DFT results

We ran SevenNet-0 (machine-learned potential) on a substitutional chlorine impurity at the fluorine site in orthorhombic FH2ORb (Pnma) (site fraction 1/8) and found that its ΔE_sub is 1.74 eV.